With DD-PBE0 on r2SCAN geometries, we obtain for ruthenium interstitial in amorphous HfO2 (mean over cells' lowest sites) (remark: not checked against measurements; a learned potential made the glass) a (2+/0) transition level above the valence band of 3.54 eV. With LAK on r2SCAN geometries, we obtain for an O atom (bonded to 2 Ga; to 3 Ga without the defect; 1.68 Å from the defect) at an O vacancy with two H 4.2 and 7.2 Å away (charge +2; as one H on metal and a hydroxyl; the missing O was bonded to 3 Ga; the metals nearest to the vacant site are Ga at 1.9 Å, Ga at 2.2 Å, Ga at 2.3 Å, Ga at 3.0 Å and Ga at 3.0 Å) in a-InGaO (In:Ga = 1:5) (remark: such values missed their lab check; a learned potential made the glass) a ¹⁷O quadrupolar coupling constant C_Q of 5.54 MHz. With r2SCAN+rVV10, we obtain for Nb_4/β-Si3N4(0001) (bare surface) (lowest form found, unreacted with the surface) (remark: this method missed its lab check; an atom lies within the surface; the surface is metastable, as it has a lower form) an energy per atom relative to the bulk metal of 0.12 eV, an average energy per atom needed to remove all atoms of the cluster from the surface to vacuum as free atoms of 6.64 eV and an energy required to break up into separate 2- and 2-atom clusters on the surface of 0.12 eV. Calculations on (111) cleavage through a layer of substitutional Sn on Cu sites in copper (Cu) (Fm-3m, No. 225) (9.04 Sn per nm² or 1 per 2 primitive cells of the plane, neutral cell, cut between atomic planes 2.06 Å apart) with RPBE on rescaled r2SCAN geometries (remark: not checked against measurements; the guests by themselves already part the crystal) yield a relaxed W_sep (total for the two surfaces) of 0.807 J m-2. Calculations on the band of the antisymmetric Si-O stretch of O bonded to Mg and two Si (one mode per cell) at the reacting site after the step Mg-O-H* + HfCl4 → Mg-O-HfCl3* + HCl (earlier: MgCp2 binds at O-H and loses Cp as CpH, then H2O replaces the grafted group's Cp with OH, releasing CpH) on SiO2(101) (α-cristobalite, 4.9 single silanols/nm²) (1.6 nm² cell) with rev-vdW-DF2 (remark: such values missed their lab check in r2SCAN+rVV10; the product may have lower forms) yield a ν̃_harm of 973 cm⁻¹. With optB86b-vdW on r2SCAN geometries, we obtain for Ag diffusion by exchange with a vacancy in niobium disilicide (NbSi2) (P6222, No. 180) (on Si's site, paired with a vacancy of Si, rich limits set by the pure elements or spontaneous vacancies, ignoring other compounds) (remark: the same calculation in r2SCAN missed its lab check; diffusion in real samples may be far faster) an E_a for diffusion, equilibrium c_v, Nb-rich of 2.31 eV and an E_a for diffusion, equilibrium c_v, Si-rich of 3.11 eV. With LC-ωPBE-D3(BJ)/SMD//B3LYP-D4, we obtain for the reaction of H3O⁺(aq) with the ZnSe model cluster Zn(OH)(H2O)2-SeH that hydrolyzes the Zn–Se bond (3 further explicit waters, etchant at 1 mol/L, hydrolysis) (remark: this method missed its lab check; includes the metal's uptake of water; the metal may hold too few waters) a G_rel of the reactant complex (RC) at 25 °C, with the infinitely separated reactants set to zero of -37.7 kJ/mol, a free energy barrier to Zn–Se bond breaking measured from the isolated reactants at 25 °C of 13.6 kJ/mol and a ΔG(separated reactants → product complex) at 25 °C of -5.5 kJ/mol. Calculations on the wet-etch step hydrolysing the Si-H bond of Si(GeH3)3-H (SiGe cluster model) with acid H3O⁺ in water (3 further explicit waters, etchant at 1 mol/L, direct path with no adduct) with ωB97M-V/C-PCM//B3LYP-D4 (remark: this method missed its lab check; the change with temperature is unreliable; probably too high, as the hydronium must stay beside the bond) yield a log10 of the pseudo-first-order Eyring rate constant per bond in s⁻¹ at 80 °C and 1 mol/L etchant of -12.1 and a log10 of the pseudo-first-order Eyring rate constant per bond in s⁻¹ at 160 °C and 1 mol/L etchant of -9.2. Calculations on an O atom (bonded to 4 In; 2.93 Å from the defect) at an O vacancy with one H 3.9 Å away (charge -1; as H on metal; the missing O was bonded to 1 In, 2 Ga and 1 Zn; the metals nearest to the vacant site are Ga at 1.8 Å, In at 2.0 Å, In at 2.2 Å, Zn at 2.5 Å and In at 3.2 Å) in non-crystalline In–Ga–Zn oxide with [In]:[Ga]:[Zn] = 1:2:1 with LAK on r2SCAN geometries (remark: such values missed their lab check; a learned potential made the glass; the structure isn't a minimum in HSE06; metals trap two of the electrons, and in HSE06 such forms are almost never as stable as charge +1) yield a ¹⁷O quadrupolar coupling constant C_Q of 2.21 MHz. Calculations on an O atom (bonded to 1 In, 1 Ga and 2 Zn; to 1 In, 1 Ga and 1 Zn without the defect; 3.69 Å from the defect) at an O vacancy holding one H (charge -1; as H on metal; the missing O was bonded to 1 In and 2 Zn; nearest metals Zn at 1.8 Å, In at 1.9 Å, Zn at 1.9 Å, In at 3.1 Å and Ga at 3.5 Å) in amorphous In-Ga-Zn oxide (In:Ga:Zn = 3:1:2) with HSE06 on r2SCAN geometries (remark: such values missed their lab check; a learned potential made the glass; it may ionize in a larger cell; metals trap two of the electrons, and in HSE06 such forms are almost never as stable as charge +1) yield a ¹⁷O quadrupolar coupling constant C_Q of 4.18 MHz. Calculations on the reaction SiH3* → SiH2* + H* (decomposition of an adsorbed fragment; the group's H moves to a surface C atom that is bonded to its site) at two bonded surface atoms (C-SiH3 and bare C) on diamond(110) surface, elsewhere covered by H (1.07 nm² cell) with HSE06-D3(BJ)//r2SCAN+rVV10 (remark: not checked against measurements; the reference surface relaxed to a lower form) yield an E_rxn of -0.22 eV. Calculations on the (10-11) surface of bismuth (Bi) (R-3m, No. 166) (A7 structure, 18.7 Å slab, with a stepped cut in a cell of 9.06 × 9.80 Å at 62°, on one of the slab's two faces, for the Bi atom 1.58 Å below the outermost atom) with r²SCAN (remark: may depend on the slab's thickness) yield a partial charge from Bader analysis of -0.01 e and a closest Bi–Bi separation of 3.049 angstrom. With r2SCAN + harmonic transition-state theory, we obtain for •Si≡(Ge,O,Si) dangling bond near the interface of the HfO2/SiO2/Si0.5Ge0.5(001) stack with the Si0.5Ge0.5 strained to Si (0.7 Å into the Si0.5Ge0.5 from interface 1, the upper (001) face of Si0.5Ge0.5 against SiO2, total charge 0, reaction: Si• + NH3 → Si-NH2 + H) (remark: one path at one site in one model; the released atom ends up bonded, not free; only H's modes are counted; no tunnelling; not checked against measurements) a KIE (k_H/k_D) of the forward reaction at 125 °C of 8.4, a KIE (k_H/k_D) of the forward reaction at 400 °C of 3.3, a deuterium kinetic isotope effect (k_H/k_D) for the backward reaction at 125 °C of 3.7 and a deuterium kinetic isotope effect (k_H/k_D) for the backward reaction at 400 °C of 2.2. Calculations on Ta on Zr's site in amorphous Zr41Si11N48 (mean over sites) with r²SCAN (remark: not checked against measurements; a learned potential made the glass; sites were chosen for an easy hop of the host's atom) yield a vacancy binding energy, E_b, with a neighbouring Zr vacancy (positive if attractive) of 0.02 eV. With harmonic transition-state theory on r2SCAN+rVV10//rev-vdW-DF2, we obtain for the reaction SiCl2I* → SiCl2* + I* on Ni/Si-terminated NiSi(010) (axes b < a < c) (remark: the same calculation in rev-vdW-DF2 missed its lab check on barriers) a log₁₀ of the forward rate constant k_f (s⁻¹) at 200 °C of 11.3, a log₁₀ of the forward rate constant k_f (s⁻¹) at 300 °C of 11.5, a log₁₀ of the forward rate constant k_f (s⁻¹) at 400 °C of 11.7 and a log10 of the site-normalized backward rate constant in s⁻¹ at unit coverages, 300 °C of 3.0. Calculations on the complex formed by Be in an interstitial position and substitutional Mn on the Ga site in gallium nitride (GaN) (charge +2, spin 2, about Cs symmetry, nucleus: Ga with 4 N at 1.94 to 1.98 Å, 3.15 Å from the atom with the most spin, mean of 2 alike) with r2SCAN on HSE06 geometries (remark: the isotropic part lacks core polarization; in a test radical the isotropic part was over 25% off the all-electron value) yield an A_iso(⁶⁹Ga) of 11.0 MHz and an axial hyperfine coupling constant b of ⁶⁹Ga (with A∥ = a + 2b) of 0.59 MHz.